RPBE//r2SCAN+rVV10 run on uncovered Ag(111) surface, reaction SiMe3(NMe2) → SiMe3* + NMe2* (dissociative adsorption), 1.15 nm² simulation cell (remark: r2SCAN+rVV10 missed its lab check on barriers) finished: activation barrier relative to the adsorbed state = 2.61 eV, relative energy of the transition state (zero = separated reactants) = 3.24 eV, reverse barrier = 0.85 eV, overall barrier height, largest energy difference between any state and a later, higher one = 3.24 eV
r2SCAN+rVV10 run on rock salt AlN with compensating vacancies on 4.17% of the cation sites and compensating vacancies on 4.17% of the N sites, no external stress, supercell composition Al46N46 finished: cell volume divided by the number of cation sites = 16.57 Å3